Relaxed structures from a DFT study of Au on Zr's site in ZrO2 (P21/c)

They can include metastable forms and reference structures, such as a clean host or a free molecule. Learned potentials proposed many of the starting structures, and made any amorphous part.

A periodic cell (AuO96Zr47, charge +1), relaxed in HSE06:
144
Lattice="-4.2917 -10.4497 -5.2508 4.2917 -10.4497 5.2508 -11.1685 5.2249 5.2802" pbc="T T T"
Zr -3.381 -10.23 -3.724
O -4.952 -9.111 -2.745
O -4.477 -11.813 -2.492
O -4.509 -6.565 -2.495
O -2.608 -14.779 -1.834
O -7.771 -9.569 -1.818
O -2.614 -9.544 -1.841
O -2.608 -4.322 -1.837
Zr -6.066 -10.687 -1.527
Zr -6.06 -5.447 -1.512
Zr -3.81 -13.3 -1.101
Zr -8.96 -8.07 -1.106
Zr -3.831 -8.062 -1.106
O -2.122 -17.404 -0.781
O -7.251 -12.184 -0.775
O -2.111 -12.153 -0.754
O -12.408 -6.923 -0.756
O -7.267 -6.924 -0.781
O -2.126 -6.93 -0.789
O -0.24 -19.634 -0.122
O -5.364 -14.436 -0.113
O -0.234 -14.403 -0.116
O -10.524 -9.168 -0.115
O -5.409 -9.18 -0.119
O -0.217 -9.183 -0.126
O -5.374 -3.995 -0.105
O -0.205 -3.951 -0.126
O -10.499 -3.921 -0.129
O -4.928 -11.722 0.133
O -4.929 -6.516 0.14
O -10.08 -6.468 0.152
O -4.752 -1.478 0.351
O -8.159 -3.456 0.725
O -3.039 -13.967 0.792
O -3.064 -8.767 0.78
O -8.204 -8.723 0.803
O -2.986 -3.584 0.79
O -13.347 -3.52 0.807
Zr -1.358 -18.072 1.104
Zr -1.321 -12.906 1.091
Zr -6.503 -12.848 1.115
Zr -11.634 -7.603 1.13
Zr -6.515 -7.587 1.112
Zr -1.379 -7.595 1.061
Zr -11.64 -2.385 1.114
Zr -1.316 -2.411 1.104
Zr -6.435 -2.348 1.132
Zr -4.252 -15.469 1.536
Zr 0.922 -15.456 1.54
Zr -9.397 -10.221 1.544
Zr -4.347 -10.201 1.485
Zr 0.938 -10.232 1.507
Zr -9.38 -4.953 1.514
Zr -4.248 -5.005 1.54
Zr 0.922 -5.01 1.519
Zr -4.242 0.144 1.53
O -2.543 -16.575 1.841
O -2.573 -11.364 1.845
O -7.689 -6.087 1.839
O -7.68 -11.34 1.85
O -2.555 -6.154 1.858
O -12.845 -6.132 1.879
O -7.684 -0.894 1.865
O -2.497 -0.908 1.855
O -5.794 -14.315 2.517
O -0.631 -14.302 2.516
O -10.959 -9.105 2.529
O -5.799 -9.084 2.519
O -0.774 -9.148 2.496
O -10.958 -3.875 2.509
O -5.791 -3.858 2.523
O -0.646 -3.915 2.507
O -5.798 1.35 2.476
O -5.355 -11.771 2.749
O -0.21 -6.629 2.738
O -5.358 -17.001 2.772
O -10.512 -11.792 2.787
O -10.506 -6.552 2.789
O -5.379 -6.548 2.775
O -10.509 -1.336 2.763
O -5.374 -1.321 2.831
O -0.28 -11.707 2.861
O -8.628 -14.769 3.434
O -3.454 -14.739 3.396
O -3.54 -9.565 3.422
O -8.623 -9.537 3.43
O 1.66 -9.537 3.377
O -8.613 -4.276 3.395
O -3.471 -4.341 3.436
O -8.627 0.916 3.426
Au -1.85 -10.551 3.469
Zr -1.765 -5.471 3.728
Zr -6.936 -5.424 3.742
Zr -12.077 -0.202 3.747
Zr -6.913 -15.885 3.76
Zr -12.078 -10.688 3.762
Zr -6.93 -10.67 3.753
Zr -12.081 -5.447 3.757
Zr -6.934 -0.216 3.762
Zr -4.64 -13.245 4.128
Zr -9.835 -13.287 4.182
Zr 0.462 -13.275 4.223
Zr -9.823 -8.056 4.169
Zr 0.471 -8.093 4.171
Zr -4.708 -8.009 4.2
Zr -9.834 -2.819 4.167
Zr -4.674 -2.842 4.176
Zr -9.818 2.396 4.179
O -2.839 -12.026 4.418
O -8.127 -12.152 4.485
O 2.192 -12.162 4.479
O -2.972 -6.958 4.478
O -8.126 -6.914 4.487
O -8.135 -1.693 4.506
O -1.089 -9.408 5.032
O -6.257 -9.17 5.147
O -6.242 -3.96 5.155
O -10.958 -11.724 5.414
O -5.779 -11.709 5.378
O -0.653 -6.557 5.387
O -10.943 -6.516 5.449
O -5.785 -6.501 5.4
O -10.957 -1.266 5.392
O -5.795 -1.271 5.422
O -10.933 3.955 5.405
O 1.19 -8.741 6.045
O -9.055 -3.529 6.048
O -9.06 -8.744 6.054
O -3.93 -8.722 6.058
O -3.91 -3.518 6.066
O -9.046 1.703 6.065
Zr -7.357 -7.63 6.379
Zr -2.235 -7.616 6.386
Zr -7.349 -2.388 6.384
Zr -5.098 -10.234 6.795
Zr -5.114 -5 6.811
O -8.551 -11.354 7.115
O -8.58 -6.15 7.126
O -3.398 -6.132 7.116
O -8.556 -0.917 7.132
O -6.671 -9.108 7.776
O -6.676 -3.885 7.783
O -6.235 -6.563 8.025
Zr -7.79 -5.455 9.015

A periodic cell (AuO96Zr47, charge +1), relaxed in HSE06:
144
Lattice="-4.2917 -10.4497 -5.2508 4.2917 -10.4497 5.2508 -11.1685 5.2249 5.2802" pbc="T T T"
Zr -3.351 -10.181 -3.692
O -4.945 -9.102 -2.745
O -4.505 -11.801 -2.49
O -4.51 -6.569 -2.491
O -7.752 -9.53 -1.851
O -2.633 -14.767 -1.836
O -2.614 -9.538 -1.826
O -2.657 -4.406 -1.802
Zr -6.052 -10.669 -1.525
Zr -6.074 -5.447 -1.515
Zr -3.825 -13.276 -1.089
Zr -8.966 -8.059 -1.08
Zr -3.827 -8.049 -1.079
O -2.119 -17.394 -0.793
O -2.119 -12.16 -0.782
O -7.253 -12.141 -0.766
O -2.101 -6.965 -0.778
O -12.425 -6.929 -0.767
O -7.29 -6.89 -0.722
O -0.209 -19.504 -0.127
O -5.385 -14.409 -0.114
O -0.234 -14.388 -0.124
O -10.536 -9.164 -0.092
O -5.383 -9.183 -0.112
O -0.218 -9.186 -0.109
O -5.388 -3.97 -0.113
O -10.524 -3.948 -0.097
O -0.224 -3.947 -0.124
O -4.927 -11.72 0.143
O -4.931 -6.506 0.127
O -10.088 -6.491 0.163
O -3.054 -13.968 0.794
O -8.18 -8.762 0.779
O -3.048 -8.738 0.81
O -8.17 -3.564 0.799
O -13.346 -3.507 0.798
O -3.06 -3.501 0.779
Zr -1.339 -18.033 1.117
Zr -6.507 -12.842 1.124
Zr -1.368 -12.838 1.116
Zr -11.663 -7.608 1.119
Zr -6.497 -7.621 1.124
Zr -1.341 -7.605 1.109
Zr -1.355 -2.457 1.121
Zr -11.637 -2.399 1.121
Zr -6.476 -2.402 1.103
Zr -4.26 -15.451 1.537
Zr 0.931 -15.464 1.539
Zr -4.247 -10.231 1.538
Zr 0.869 -10.192 1.472
Zr -4.23 -5.017 1.52
Zr 0.921 -4.994 1.519
Zr -4.244 0.22 1.534
Zr -9.406 -10.199 1.558
Zr -9.4 -5.011 1.572
O -2.526 -6.113 1.833
O -2.543 -0.927 1.816
O -2.558 -16.579 1.858
O -2.538 -11.351 1.857
O -7.709 -11.339 1.884
O -12.854 -6.115 1.874
O -7.671 -0.919 1.86
O -7.759 -6.247 2.023
O -5.805 -14.326 2.523
O -0.663 -14.333 2.502
O -10.979 -9.09 2.543
O -5.795 -9.096 2.523
O -0.627 -9.103 2.5
O -10.956 -3.904 2.533
O -5.81 -3.902 2.512
O -0.672 -3.888 2.501
O -5.81 1.339 2.52
O -0.185 -11.793 2.727
O -5.334 -6.548 2.724
O -5.351 -17.019 2.773
O -5.365 -11.786 2.774
O -10.5 -11.708 2.796
O -10.527 -6.576 2.804
O -0.207 -6.568 2.76
O -10.499 -1.372 2.776
O -5.347 -1.352 2.759
O -8.61 -14.782 3.433
O -3.471 -14.757 3.412
O 1.65 -9.673 3.409
O -3.463 -9.559 3.43
O -8.586 -9.414 3.444
O -8.596 -4.28 3.431
O -3.471 -4.32 3.408
O -8.617 0.905 3.435
Zr -6.923 -15.896 3.742
Zr -6.925 -10.673 3.739
Zr -1.761 -10.679 3.739
Zr -6.841 -5.354 3.718
Zr -1.762 -5.447 3.741
Zr -12.099 -10.673 3.758
Zr -12.085 -5.449 3.761
Zr -12.077 -0.244 3.768
Zr -6.901 -0.22 3.756
Zr -9.813 -13.278 4.11
Zr 0.447 -13.31 4.117
Zr -4.645 -8.046 4.142
Zr -9.837 2.403 4.127
Zr -4.675 -13.294 4.169
O 2.251 -12.356 4.247
Zr -9.927 -8.088 4.205
Zr 0.476 -8.061 4.164
Zr -9.805 -2.818 4.182
Zr -4.64 -2.826 4.182
Au 3.085 -10.612 4.4
O -2.962 -12.162 4.488
O -8.119 -12.133 4.487
O -2.954 -6.945 4.461
O -8.108 -1.7 4.479
O -8.346 -6.63 4.796
O -1.085 -9.192 5.135
O -6.222 -3.929 5.125
O -6.244 -9.166 5.151
O -5.813 -6.513 5.278
O -10.959 -11.689 5.415
O -5.779 -11.716 5.397
O -0.615 -11.736 5.365
O -10.986 -6.483 5.414
O -0.63 -6.511 5.385
O -10.947 -1.262 5.405
O -5.772 -1.242 5.401
O -10.991 4.007 5.424
O 1.258 -8.749 6.027
O -3.891 -3.521 6.046
O -9.053 -8.711 6.1
O -3.922 -8.736 6.051
O -8.414 -6.068 6.123
O -9.095 -3.449 6.115
O -9.087 1.748 6.065
Zr -7.189 -7.761 6.409
Zr -2.209 -7.611 6.377
Zr -7.329 -2.368 6.388
Zr -5.059 -10.274 6.806
Zr -5.159 -5.025 6.821
O -8.543 -11.364 7.122
O -3.378 -6.115 7.093
O -8.542 -0.871 7.116
O -6.53 -3.741 7.691
O -6.668 -9.208 7.796
O -6.121 -6.706 7.857

A periodic cell (AuO96Zr47, charge -1), relaxed in HSE06:
144
Lattice="-4.2917 -10.4497 -5.2508 4.2917 -10.4497 5.2508 -11.1685 5.2249 5.2802" pbc="T T T"
Zr -3.343 -10.186 -3.684
O -4.946 -9.109 -2.744
O -4.508 -11.807 -2.488
O -4.511 -6.579 -2.496
O -2.628 -14.765 -1.834
O -7.777 -9.569 -1.818
O -2.609 -9.546 -1.821
O -2.663 -4.391 -1.815
Zr -6.06 -10.681 -1.518
Zr -6.072 -5.451 -1.52
Zr -3.817 -13.277 -1.088
Zr -8.973 -8.062 -1.086
Zr -3.814 -8.05 -1.079
O -2.109 -17.385 -0.793
O -7.253 -12.175 -0.795
O -2.112 -12.15 -0.787
O -7.248 -6.96 -0.798
O -2.095 -6.962 -0.783
O -12.406 -6.94 -0.779
O -0.205 -19.498 -0.121
O -5.378 -14.412 -0.12
O -0.24 -14.39 -0.129
O -10.543 -9.18 -0.103
O -5.378 -9.187 -0.114
O -0.215 -9.182 -0.122
O -10.522 -3.957 -0.104
O -5.401 -3.972 -0.117
O -0.234 -3.946 -0.121
O -4.933 -11.721 0.137
O -10.075 -6.497 0.142
O -4.924 -6.505 0.123
O -3.056 -13.946 0.805
O -8.207 -8.724 0.809
O -3.045 -8.737 0.809
O -13.35 -3.506 0.805
O -8.209 -3.488 0.823
O -3.074 -3.526 0.801
Zr -1.338 -18.029 1.116
Zr -6.516 -12.85 1.107
Zr -1.333 -12.835 1.094
Zr -11.658 -7.612 1.113
Zr -6.495 -7.62 1.108
Zr -1.314 -7.634 1.112
Zr -1.371 -2.46 1.131
Zr -11.639 -2.391 1.122
Zr -6.492 -2.384 1.114
Zr -4.257 -15.442 1.535
Zr 0.921 -15.449 1.513
Zr 1.008 -10.278 1.54
Zr -9.409 -10.223 1.547
Zr -4.244 -10.233 1.54
Zr -9.401 -5.002 1.543
Zr -4.254 -5.027 1.538
Zr 0.925 -4.991 1.514
Zr -4.254 0.223 1.542
O -2.538 -16.541 1.832
O -7.688 -11.342 1.839
O -2.528 -11.339 1.839
O -7.672 -6.095 1.812
O -2.529 -6.133 1.836
O -7.685 -0.879 1.838
O -2.551 -0.922 1.828
O -12.846 -6.115 1.871
O -5.801 -14.319 2.516
O -0.671 -14.341 2.497
O -10.965 -9.078 2.524
O -5.809 -9.106 2.511
O -0.623 -9.1 2.534
O -10.97 -3.883 2.524
O -5.805 -3.884 2.505
O -0.671 -3.896 2.505
O -5.814 1.348 2.525
O -0.206 -11.818 2.741
O -5.349 -6.576 2.734
O -5.333 -17.02 2.766
O -5.356 -11.786 2.769
O -10.502 -11.711 2.786
O -10.507 -6.554 2.768
O -0.199 -6.564 2.756
O -10.509 -1.353 2.776
O -5.365 -1.342 2.758
O -8.598 -14.779 3.445
O -3.488 -14.781 3.439
O -8.635 -9.566 3.43
O -3.475 -9.56 3.432
O -3.479 -4.341 3.418
O -8.646 0.909 3.432
O 1.611 -9.653 3.531
O -8.652 -4.35 3.457
Zr -6.917 -15.898 3.736
Zr -6.919 -10.667 3.741
Zr -1.751 -10.662 3.725
Zr -6.921 -5.455 3.734
Zr -1.773 -5.459 3.731
Zr -6.933 -0.219 3.738
Zr -12.077 -10.653 3.76
Zr -12.049 -5.445 3.77
Zr -12.079 -0.223 3.755
Zr -9.808 -13.277 4.107
Zr 0.434 -13.318 4.131
Zr -9.858 2.424 4.105
Zr -4.673 -13.274 4.169
Zr -9.81 -8.057 4.172
Zr -4.682 -8.057 4.163
Zr 0.462 -8.045 4.178
Zr -4.681 -2.853 4.17
Zr -9.826 -2.833 4.185
O 2.211 -12.348 4.37
Au 3.074 -10.607 4.445
O -8.075 -7.004 4.396
O -8.101 -12.164 4.471
O -2.951 -12.168 4.465
O -2.954 -6.958 4.46
O -8.116 -1.716 4.456
O -6.222 -9.195 5.14
O -6.256 -3.956 5.115
O -1.092 -9.186 5.154
O -5.778 -6.48 5.322
O -10.945 -11.694 5.406
O -5.783 -11.723 5.399
O -0.621 -11.726 5.374
O -10.943 -6.496 5.39
O -0.631 -6.498 5.384
O -10.94 -1.261 5.405
O -5.781 -1.264 5.387
O -10.981 4.001 5.432
O -3.903 -3.518 6.036
O -9.065 -8.753 6.06
O -3.916 -8.723 6.061
O 1.236 -8.711 6.081
O -9.075 -3.457 6.109
O -9.09 1.755 6.069
Zr -7.334 -7.579 6.389
Zr -2.212 -7.607 6.371
Zr -7.333 -2.382 6.379
Zr -5.118 -10.221 6.794
Zr -5.158 -5.031 6.826
O -8.545 -6.131 6.905
O -8.552 -11.364 7.112
O -3.341 -6.083 7.079
O -8.534 -0.861 7.103
O -6.517 -3.729 7.697
O -6.715 -9.154 7.779
O -6.019 -6.688 7.875

A periodic cell (AuO96Zr47, charge -2, net moment 1 μB), relaxed in HSE06:
144
Lattice="-4.2917 -10.4497 -5.2508 4.2917 -10.4497 5.2508 -11.1685 5.2249 5.2802" pbc="T T T"
Zr -3.39 -10.256 -3.751
O -4.958 -9.116 -2.744
O -4.513 -11.773 -2.455
O -4.505 -6.589 -2.51
O -2.624 -14.756 -1.84
O -2.62 -9.56 -1.839
O -7.785 -9.549 -1.824
O -2.667 -4.416 -1.813
Zr -6.066 -10.668 -1.519
Zr -6.054 -5.442 -1.531
Zr -3.828 -13.273 -1.104
Zr -8.967 -8.053 -1.087
Zr -3.819 -8.073 -1.112
O -2.108 -17.384 -0.793
O -7.262 -12.158 -0.788
O -2.113 -12.157 -0.788
O -2.1 -6.969 -0.804
O -12.385 -6.949 -0.784
O -7.254 -6.938 -0.789
O -0.176 -19.585 -0.085
O -5.385 -14.389 -0.122
O -0.231 -14.391 -0.13
O -10.526 -9.175 -0.107
O -5.394 -9.178 -0.118
O -0.221 -9.183 -0.127
O -10.52 -3.953 -0.104
O -5.417 -3.967 -0.112
O -0.221 -3.995 -0.121
O -4.939 -11.712 0.149
O -10.068 -6.49 0.149
O -4.926 -6.501 0.116
O -3.057 -13.952 0.796
O -8.2 -8.721 0.808
O -3.073 -8.735 0.79
O -13.321 -3.528 0.808
O -8.21 -3.489 0.817
O -3.1 -3.533 0.859
Zr -1.328 -18.079 1.091
Zr -6.503 -12.836 1.111
Zr -1.34 -12.839 1.107
Zr -11.65 -7.614 1.115
Zr -6.493 -7.611 1.104
Zr -1.358 -7.61 1.101
Zr -11.647 -2.392 1.122
Zr -6.49 -2.381 1.107
Zr -1.354 -2.377 1.063
Zr 0.911 -15.451 1.521
Zr -4.242 -15.442 1.538
Zr -4.254 -10.227 1.539
Zr 0.893 -10.213 1.524
Zr -9.4 -4.997 1.548
Zr -4.272 -5.009 1.526
Zr 0.907 -4.984 1.513
Zr -4.243 0.235 1.525
Zr -9.407 -10.213 1.557
O -2.534 -16.557 1.83
O -2.556 -11.351 1.84
O -7.683 -6.108 1.836
O -2.549 -6.124 1.837
O -7.69 -0.871 1.832
O -2.542 -0.876 1.832
O -7.693 -11.336 1.851
O -12.812 -6.115 1.865
O -5.798 -14.316 2.515
O -0.669 -14.345 2.484
O -10.958 -9.068 2.529
O -5.819 -9.101 2.513
O -0.76 -9.096 2.476
O -10.96 -3.872 2.529
O -5.82 -3.875 2.503
O -0.663 -3.879 2.503
O -5.819 1.354 2.514
O -0.231 -11.796 2.744
O -5.366 -6.575 2.749
O -5.337 -17.016 2.768
O -5.366 -11.783 2.774
O -10.502 -11.68 2.799
O -0.219 -6.551 2.751
O -10.491 -6.547 2.783
O -10.508 -1.34 2.776
O -5.369 -1.335 2.755
O -8.592 -14.782 3.449
O -3.482 -14.775 3.434
O -3.501 -9.563 3.436
O -8.62 -9.529 3.438
O 1.457 -9.513 3.406
O -8.636 -4.325 3.439
O -3.505 -4.346 3.439
O -8.647 0.915 3.429
Zr -6.915 -15.895 3.745
Zr -1.764 -10.661 3.724
Zr -6.92 -5.442 3.741
Zr -1.784 -5.425 3.725
Zr -6.94 -0.194 3.727
Zr -12.08 -10.657 3.762
Zr -6.921 -10.66 3.75
Zr -12.077 -5.448 3.751
Zr -12.081 -0.225 3.756
Zr -9.814 -13.282 4.156
Zr -4.675 -13.273 4.168
Zr 0.5 -13.286 4.176
Zr -4.682 -8.052 4.165
Zr -9.822 -8.044 4.186
Zr 0.432 -8.012 4.167
Zr -9.829 -2.83 4.18
Zr -4.682 -2.834 4.155
Zr -9.88 2.458 4.174
O 2.184 -12.39 4.49
O -8.112 -12.155 4.477
O -2.966 -12.162 4.465
O -8.114 -6.935 4.481
O -2.962 -6.948 4.456
O -8.121 -1.7 4.451
O -1.113 -9.166 5.141
O -6.237 -3.95 5.098
O -6.24 -9.174 5.152
O -10.943 -11.704 5.403
O -5.787 -11.711 5.397
O -0.641 -11.706 5.38
O -10.956 -6.495 5.4
O -5.784 -6.479 5.353
O -0.659 -6.462 5.39
O -10.943 -1.285 5.407
O -5.784 -1.251 5.387
O -10.808 3.824 5.551
O -3.886 -3.507 6.028
O -9.066 -8.735 6.077
O -3.923 -8.709 6.063
O 1.217 -8.698 6.064
O -9.049 -3.5 6.069
O -9.027 1.685 6.057
Zr -7.341 -7.581 6.405
Zr -2.209 -7.603 6.367
Zr -7.342 -2.344 6.357
Zr -5.119 -10.207 6.809
Zr -5.104 -5.001 6.795
O -8.545 -11.352 7.099
O -8.592 -6.14 7.062
O -3.344 -6.08 7.079
O -8.554 -0.888 7.118
O -6.435 -3.651 7.642
O -6.712 -9.113 7.787
O -6.072 -6.61 7.924
Au -7.865 -5.239 8.919

A periodic cell (AuO96Zr47, charge -3), relaxed in HSE06:
144
Lattice="-4.2917 -10.4497 -5.2508 4.2917 -10.4497 5.2508 -11.1685 5.2249 5.2802" pbc="T T T"
Zr -3.38 -10.264 -3.74
O -4.974 -9.125 -2.717
O -4.526 -11.766 -2.454
O -4.512 -6.589 -2.502
O -2.609 -14.736 -1.859
O -2.616 -9.563 -1.857
O -7.784 -9.553 -1.818
O -2.668 -4.419 -1.815
Zr -6.076 -10.681 -1.508
Zr -6.062 -5.447 -1.519
Zr -3.824 -13.274 -1.106
Zr -8.97 -8.059 -1.086
Zr -3.822 -8.084 -1.107
O -7.282 -12.159 -0.759
O -2.133 -12.137 -0.781
O -12.361 -6.967 -0.79
O -7.249 -6.95 -0.789
O -2.105 -6.981 -0.803
O -2.135 -17.311 -0.72
O -5.386 -14.382 -0.131
O -0.244 -14.385 -0.13
O -10.507 -9.193 -0.111
O -5.399 -9.185 -0.105
O -0.209 -9.184 -0.131
O -10.503 -3.966 -0.111
O -5.403 -3.964 -0.115
O -0.215 -4.019 -0.12
O -0.124 -19.465 0.005
O -4.948 -11.719 0.15
O -10.058 -6.505 0.146
O -4.922 -6.5 0.117
O -3.048 -13.959 0.786
O -3.075 -8.752 0.783
O -8.198 -8.727 0.816
O -13.271 -3.578 0.791
O -8.2 -3.489 0.816
O -3.066 -3.545 0.813
Zr -1.329 -18.047 1.119
Zr -6.521 -12.853 1.113
Zr -1.328 -12.825 1.094
Zr -11.652 -7.63 1.108
Zr -6.487 -7.619 1.107
Zr -1.348 -7.635 1.103
Zr -11.647 -2.404 1.117
Zr -6.49 -2.375 1.112
Zr -1.312 -2.381 1.06
Zr -4.245 -15.435 1.536
Zr 0.919 -15.446 1.513
Zr -4.259 -10.238 1.543
Zr 0.995 -10.209 1.531
Zr -9.392 -5.007 1.537
Zr -4.251 -5.005 1.523
Zr 0.927 -4.997 1.504
Zr -4.243 0.23 1.538
Zr -9.406 -10.229 1.557
O -2.558 -11.366 1.846
O -7.664 -6.098 1.808
O -2.546 -6.133 1.835
O -7.692 -0.879 1.827
O -2.544 -16.543 1.863
O -7.691 -11.345 1.855
O -12.794 -6.132 1.882
O -2.596 -0.955 1.888
O -5.793 -14.322 2.512
O -0.664 -14.33 2.494
O -10.948 -9.079 2.527
O -5.824 -9.107 2.515
O -0.817 -9.102 2.491
O -10.951 -3.883 2.523
O -5.808 -3.877 2.504
O -0.651 -3.871 2.494
O -5.814 1.355 2.511
O -5.353 -6.579 2.739
O -5.33 -17.018 2.771
O -5.367 -11.79 2.774
O -0.197 -11.783 2.754
O -10.5 -11.709 2.804
O -10.473 -6.553 2.776
O -0.222 -6.543 2.75
O -10.508 -1.344 2.767
O -5.381 -1.337 2.768
O 1.566 -9.246 3.201
O -8.589 -14.788 3.444
O -3.48 -14.769 3.441
O -8.63 -9.563 3.441
O -3.513 -9.575 3.437
O -8.622 -4.335 3.411
O -3.49 -4.333 3.425
O -8.637 0.914 3.4
Zr -6.911 -15.906 3.74
Zr -1.757 -10.648 3.714
Zr -6.917 -5.456 3.732
Zr -1.785 -5.431 3.724
Zr -6.948 -0.204 3.734
Zr -12.079 -10.664 3.771
Zr -6.922 -10.669 3.755
Zr -12.055 -5.455 3.755
Zr -12.074 -0.238 3.755
Zr -9.815 -13.302 4.144
Zr 0.436 -8.004 4.147
Zr -9.873 2.449 4.149
Zr -4.668 -13.269 4.171
Zr 0.478 -13.309 4.154
Zr -4.69 -8.055 4.167
Zr -9.815 -8.049 4.178
Zr -9.818 -2.838 4.162
Zr -4.691 -2.845 4.176
O 2.243 -12.422 4.41
O -8.077 -6.993 4.403
O -2.961 -6.952 4.448
O -8.107 -12.168 4.475
O -2.956 -12.165 4.468
Au 2.915 -10.507 4.542
O -8.121 -1.686 4.455
O -6.229 -9.193 5.147
O -1.094 -9.176 5.137
O -6.247 -3.961 5.114
O -5.785 -6.479 5.331
O -10.937 -11.677 5.41
O -5.783 -11.724 5.395
O -0.623 -11.715 5.379
O -10.969 -6.512 5.371
O -0.676 -6.443 5.396
O -10.939 -1.302 5.404
O -5.789 -1.275 5.407
O -10.637 3.678 5.641
O -9.008 -3.514 5.968
O -3.903 -3.525 6.042
O -8.955 1.591 6.025
O -9.066 -8.757 6.062
O -3.914 -8.716 6.051
O 1.208 -8.69 6.081
Zr -7.352 -7.558 6.416
Zr -2.212 -7.598 6.366
Zr -7.341 -2.39 6.384
Zr -5.127 -10.205 6.802
Zr -5.164 -5.034 6.84
O -8.595 -6.148 6.908
O -8.558 -11.378 7.102
O -3.342 -6.084 7.079
O -8.569 -0.943 7.154
O -6.508 -3.725 7.706
O -6.734 -9.149 7.784
O -6.019 -6.681 7.882

A periodic cell (AuO96Zr47, charge -4, net moment 1 μB), relaxed in HSE06:
144
Lattice="-4.2917 -10.4497 -5.2508 4.2917 -10.4497 5.2508 -11.1685 5.2249 5.2802" pbc="T T T"
Zr -3.379 -10.232 -3.781
O -4.947 -9.115 -2.773
O -4.473 -11.77 -2.51
O -4.507 -6.564 -2.522
O -2.568 -9.507 -2.011
O -2.626 -14.776 -1.835
O -7.763 -9.541 -1.835
O -2.646 -4.303 -1.846
Zr -6.054 -10.672 -1.517
Zr -6.054 -5.465 -1.508
Zr -3.814 -8.095 -1.173
Zr -3.807 -13.258 -1.095
Zr -8.964 -8.082 -1.069
O -2.12 -17.393 -0.791
O -2.096 -12.171 -0.842
O -7.282 -12.128 -0.763
O -12.407 -6.974 -0.79
O -7.251 -6.967 -0.762
O -2.162 -6.911 -0.778
O -0.214 -9.214 -0.162
O -0.201 -19.641 -0.15
O -5.395 -14.362 -0.119
O -0.224 -14.42 -0.118
O -10.538 -9.193 -0.078
O -5.371 -9.148 -0.125
O -10.549 -3.97 -0.103
O -5.376 -4.01 -0.099
O -0.228 -3.986 -0.129
O -4.942 -11.702 0.1
O -10.087 -6.512 0.144
O -4.905 -6.528 0.136
O -4.8 -1.393 0.293
O -2.882 -8.999 0.413
O -3.048 -13.984 0.787
O -8.201 -8.752 0.817
O -13.344 -3.506 0.77
O -3.018 -3.536 0.782
O -8.239 -3.529 0.857
Zr -1.356 -18.072 1.076
Zr -6.468 -12.814 1.114
Zr -11.662 -7.639 1.116
Zr -6.47 -7.633 1.125
Zr -11.653 -2.374 1.127
Zr -6.468 -2.396 1.093
Zr -1.361 -2.389 1.089
Zr -1.34 -12.777 1.154
Zr -1.493 -7.709 1.181
Zr -4.232 -15.441 1.533
Zr 0.883 -15.422 1.544
Zr -9.412 -5.01 1.546
Zr -4.236 -4.988 1.519
Zr 0.856 -5.045 1.537
Zr -4.278 0.209 1.508
Zr 0.868 -10.257 1.554
Zr -9.402 -10.236 1.573
Zr -4.106 -10.159 1.572
O -2.594 -11.408 1.723
O -2.55 -16.61 1.849
O -12.839 -6.135 1.804
O -7.707 -6.141 1.848
O -2.528 -6.077 1.846
O -7.68 -0.893 1.842
O -7.707 -11.352 1.862
O -2.519 -0.907 1.86
O -0.474 -8.975 2.427
O -0.729 -14.364 2.524
O -5.807 -14.35 2.507
O -10.976 -9.108 2.537
O -5.839 -9.14 2.532
O -10.969 -3.88 2.51
O -5.816 -3.876 2.513
O -0.654 -3.846 2.505
O 0 -11.903 2.602
O -5.835 1.324 2.578
O -3.276 -8.573 2.712
O -5.39 -6.541 2.747
O -5.357 -17.048 2.782
O -10.531 -11.78 2.781
O -5.391 -11.843 2.751
O -10.529 -6.577 2.758
O -0.223 -6.498 2.832
O -10.544 -1.34 2.793
O -5.376 -1.329 2.818
O -8.637 -9.555 3.446
O 1.72 -9.562 3.424
O -8.657 -4.341 3.447
O -3.482 -4.279 3.41
O -8.65 0.863 3.443
O -3.523 -14.875 3.461
O -8.634 -14.77 3.452
Zr -6.924 -15.899 3.749
Zr -6.872 -10.647 3.739
Zr -12.083 -5.444 3.731
Zr -6.94 -5.441 3.738
Zr -12.101 -10.675 3.766
Zr -1.764 -5.414 3.765
Zr -12.125 -0.234 3.773
Zr -6.932 -0.228 3.761
Zr 0.396 -13.189 4.137
Zr 0.432 -8.114 4.15
Zr -9.817 -13.264 4.165
Zr -4.659 -13.31 4.176
Au -3.135 -10.346 4.242
Zr -9.846 -8.058 4.187
Zr -4.613 -7.998 4.157
Zr -9.869 -2.842 4.2
Zr -4.684 -2.822 4.168
Zr -9.837 2.359 4.161
O -2.874 -12.462 4.446
O 2.2 -12.17 4.448
O -8.121 -12.139 4.481
O -8.124 -6.948 4.466
O -8.141 -1.716 4.485
O -2.986 -6.79 4.597
O -6.244 -3.936 5.132
O -6.263 -9.153 5.155
O -1.042 -9.046 5.289
O -10.948 -6.494 5.342
O -10.949 -11.722 5.399
O -5.811 -11.738 5.408
O -5.806 -6.45 5.379
O -0.614 -6.438 5.412
O -5.81 -1.267 5.418
O -10.936 3.927 5.379
O -11.002 -1.319 5.456
O 1.32 -8.814 6.019
O -9.066 -8.724 6.068
O -9.044 -3.527 6.051
O -3.911 -3.49 6.06
O -9.076 1.685 6.062
O -3.985 -8.537 6.21
Zr -7.335 -7.616 6.365
Zr -2.155 -7.599 6.402
Zr -7.382 -2.403 6.371
Zr -5.069 -10.195 6.743
Zr -5.087 -4.995 6.792
O -8.587 -11.356 7.12
O -8.485 -6.092 7.083
O -3.368 -6.046 7.136
O -8.573 -0.906 7.117
O -6.678 -9.105 7.771
O -6.647 -3.87 7.762
O -6.181 -6.576 8.015
Zr -7.781 -5.46 8.98
